Within r2SCAN, HfV2Ga4 in I4/mmm, tetragonal is found to have a volume of 15.3 Å³ per atom.

GdZnGaGe2 in P3m1 was studied in r2SCAN (remark: the magnetic order is undecided), where its net moment equals 1.40 μB per atom.

Li2MnH4 in Cmmm, orthorhombic was studied in r2SCAN, where its density equals 1.78 g/cm³, its energy above competing phases equals 47 meV/atom and its cohesive energy equals 2.49 eV/atom.

Within r2SCAN, CrFeAs in P-62m, hexagonal is found to have a shear modulus of 55 GPa and a Young's modulus of 134 GPa.

Ta5Mo11 in Pm, monoclinic was studied in r2SCAN, where its volume equals 16.3 Å³ per atom.

YFe4Ge2 in Pnnm, orthorhombic was studied in r2SCAN, where its shear modulus equals 66 GPa and its Young's modulus equals 166 GPa.

the lithium hexahydroxostannate (001) surface in P2_1/c, monoclinic was studied in r2SCAN, where its surface energy equals 0.45 J/m².

Within r2SCAN, the half-Heusler NbRhSn (311) surface (remark: may be polar) is found to have a surface energy of 2.10 J/m².

Within r2SCAN, the LaAl (310) surface in Cmcm, orthorhombic is found to have a work function of 3.26 eV.

Within r2SCAN, the Th3AsN3 (01-15) surface in R3m, rhombohedral is found to have a surface energy of 0.95 J/m².

Within r2SCAN, ordered In1.5Ga0.5O3 in R-3, rhombohedral is found to have an electronic permittivity by r2SCAN of 4.21.

ZrW3N4 in Pm-3m, cubic was studied in r2SCAN, where its energy of formation equals -0.28 eV per atom.

BeGaPSe in R3m was studied in r2SCAN, where its energy of formation equals -0.68 eV per atom.

Within r2SCAN, SrPd2As2 in I4/mmm, tetragonal is found to have a net moment of 0.00 μB per atom.

Nb4GaC3 in P6_3/mmc, hexagonal was studied in r2SCAN, where its shear modulus equals 150 GPa and its Young's modulus equals 370 GPa.

Within HSE06, Na3AuO2 in P4_2/mnm, tetragonal is found to have a calculated band gap of 3.00 eV.

AgAl5S8 in F-43m, cubic was studied in the Wannier-Mott model (on r2SCAN's masses and permittivity) (remark: by the Wannier-Mott model), where its calculated binding energy of the exciton that the optical gap counts equals 0.08 eV.

The (221) surface of Li2CaI4 in Cmmm was studied in r2SCAN+rVV10, where its surface energy equals 0.28 J/m².

Within r2SCAN+U+rVV10, Fe2(C2O4)(HPO4)2·2H2O in P-1 is found to have a net moment of 0.00 μB per atom.

Within r2SCAN, the Fe2Co5 (401) surface in C2/m, monoclinic is found to have a work function of 4.84 eV.

Within r2SCAN, In2S3 in R-3c is found to have a shear modulus of 28 GPa and a Young's modulus of 75 GPa.

K2P2S6 in Immm, orthorhombic was studied in HSE06, where its calculated least direct gap equals 2.65 eV.

ZnAlON in Pca2_1, orthorhombic was studied in r2SCAN, where its volume equals 11.0 Å³ per atom.

Within evGW0 from r2SCAN, double perovskite Ba2ScNbO6 is found to have a least direct gap by evGW0 of 4.91 eV.

Within PBEsol+DMFT at 600 K with a fixed double counting, paramagnetic, TaRu2 in Pnma, orthorhombic is found to have a paramagnet's gap by DMFT of 0.0 eV, a mass enhancement by DMFT of 1.12, an electronic heat capacity coefficient γ by DMFT, per formula unit of 5.2 mJ/(mol K²), an instantaneous local moment by DMFT of 1.515 μB and a lasting local moment by DMFT of 0.09 μB.

CuAl3As2Se2 in P-4m2, tetragonal was studied in r2SCAN, where its net moment equals 0.00 μB per atom.

Nb2CS MAX phase in P6_3/mmc, hexagonal (compare: mixture) was studied in BEEF-vdW against the same mixture relaxed again, where its energy in BEEF-vdW above the mixture of its competing phases equals 18 meV per atom.

The (101) surface of ThHg2Sn in I4/mmm was studied in r2SCAN, where its work function equals 4.13 eV.

Within diffusion Monte Carlo on cohesion (with LDA's fixed nodes, against r2SCAN), Cs3Mg2Cl7 in I4/mmm is found to have a correction by diffusion Monte Carlo to the cohesive energy of 0.11 eV per atom.

Fe2Co3Al in Cmmm, orthorhombic was studied in r2SCAN, where its volume equals 11.4 Å³ per atom.

Mn2Ga3 in I4/mmm, tetragonal was studied in r2SCAN, where its density equals 7.29 g/cm³, its energy above competing phases equals 89 meV/atom, its cohesive energy equals 3.11 eV/atom and its states at Fermi level equals 0.29 per eV per atom.

Cs2Pt3Se4 in Fmmm, orthorhombic was studied in AMSET (on r2SCAN's bands), where its mobility of electrons in the cell equals 7.7 cm²/(V s) and its mobility of holes in the cell equals 5.4 cm²/(V s).